## an isolated pair of neutral Sc and Ir atoms, lowest electronic state found, spin-unrestricted
scalar-relativistic r2SCAN results
net number of unpaired spins at a separation of 0.7 Å: 0.00
net number of unpaired spins at a separation of 0.8 Å: 0.00
net number of unpaired spins at a separation of 0.9 Å: 0.00
net number of unpaired spins at a separation of 1 Å: 0.00
net number of unpaired spins at a separation of 1.1 Å: 0.00
net number of unpaired spins at a separation of 1.2 Å: 0.00

## bromine–indium neutral-atom pair in isolation, lowest-energy state found, separate α and β spatial orbitals
scalar-relativistic r2SCAN results
net number of unpaired spins at a separation of 0.3 Å: 2
net number of unpaired spins at a separation of 0.35 Å: 0.00
net number of unpaired spins at a separation of 0.4 Å: 2
net number of unpaired spins at a separation of 0.45 Å: 2
net number of unpaired spins at a separation of 0.6 Å: 2
net number of unpaired spins at a separation of 0.7 Å: 0.00

## arsenic–tin neutral-atom pair in isolation, lowest-energy state found, separate α and β spatial orbitals
scalar-relativistic r2SCAN results
net number of unpaired spins at a separation of 0.8 Å: 1
net number of unpaired spins at a separation of 0.9 Å: 1
net number of unpaired spins at a separation of 1 Å: 1
net number of unpaired spins at a separation of 1.1 Å: 1
net number of unpaired spins at a separation of 1.2 Å: 1
net number of unpaired spins at a separation of 1.3 Å: 1

## an isolated pair of neutral Mg and Ag atoms, lowest electronic state found, spin-unrestricted
scalar-relativistic r2SCAN results
net number of unpaired spins at a separation of 0.5 Å: 3
net number of unpaired spins at a separation of 0.6 Å: 1
net number of unpaired spins at a separation of 0.7 Å: 1
net number of unpaired spins at a separation of 0.8 Å: 3
net number of unpaired spins at a separation of 0.9 Å: 3
net number of unpaired spins at a separation of 1.2 Å: 1

## nickel–lead neutral-atom pair in isolation, lowest-energy state found, separate α and β spatial orbitals
scalar-relativistic r2SCAN results
net number of unpaired spins at a separation of 1.4 Å: 2
net number of unpaired spins at a separation of 1.5 Å: 2
net number of unpaired spins at a separation of 1.6 Å: 0.00
net number of unpaired spins at a separation of 1.8 Å: 0.00
net number of unpaired spins at a separation of 2 Å: 0.00

## germanium–arsenic neutral-atom pair in isolation, lowest-energy state found, separate α and β spatial orbitals
scalar-relativistic Hartree-Fock results
remark: unlike r2SCAN's
net number of unpaired spins at a separation of 0.25 Å: 3

## an isolated pair of neutral Zr and Lu atoms, lowest electronic state found, spin-unrestricted
scalar-relativistic Hartree-Fock results
remark: unlike r2SCAN's
net number of unpaired spins at a separation of 1 Å: 3
net number of unpaired spins at a separation of 1.4 Å: 5
net number of unpaired spins at a separation of 1.5 Å: 5
net number of unpaired spins at a separation of 1.6 Å: 5
net number of unpaired spins at a separation of 1.8 Å: 5
net number of unpaired spins at a separation of 2 Å: 5

## copper–bromine neutral-atom pair in isolation, lowest-energy state found, separate α and β spatial orbitals
scalar-relativistic r2SCAN results
net number of unpaired spins at a separation of 2 Å: 0.00

## tin–hafnium neutral-atom pair in isolation, lowest-energy state found, separate α and β spatial orbitals
scalar-relativistic Hartree-Fock results
remark: unlike r2SCAN's
net number of unpaired spins at a separation of 2.2 Å: 2
net number of unpaired spins at a separation of 2.4 Å: 4

## hydrogen–tin neutral-atom pair in isolation, lowest-energy state found, separate α and β spatial orbitals
scalar-relativistic ωB97M-V results
remark: unlike r2SCAN's
net number of unpaired spins at a separation of 0.8 Å: 1

## an isolated pair of neutral Si and Ni atoms, lowest electronic state found, spin-unrestricted
scalar-relativistic Hartree-Fock results
remark: unlike r2SCAN's
net number of unpaired spins at a separation of 0.6 Å: 0.00
net number of unpaired spins at a separation of 0.7 Å: 4
net number of unpaired spins at a separation of 0.8 Å: 4
net number of unpaired spins at a separation of 1.3 Å: 4
net number of unpaired spins at a separation of 1.4 Å: 4
net number of unpaired spins at a separation of 1.5 Å: 4

## nitrogen–technetium neutral-atom pair in isolation, lowest-energy state found, separate α and β spatial orbitals
scalar-relativistic r2SCAN results
net number of unpaired spins at a separation of 0.45 Å: 0.00
net number of unpaired spins at a separation of 0.5 Å: 0.00
net number of unpaired spins at a separation of 0.6 Å: 0.00
net number of unpaired spins at a separation of 0.7 Å: 0.00
net number of unpaired spins at a separation of 0.8 Å: 0.00
net number of unpaired spins at a separation of 0.9 Å: 0.00